We ran r2SCAN meta-GGA on Pt2Ni3La (No. 65) and found that its plasma energy is 3.92 eV, its Fermi velocity vF (rms) is 3.86 ×10⁵ m/s, its interconnect figure of merit ρλ is 13.8 ×10⁻¹⁶ Ω m², its lowest free-carrier plasma energy is 3.61 eV, its ωp,max is 4.29 eV and its resistivity–mean free path product along the best axis is 10.9 ×10⁻¹⁶ Ω m².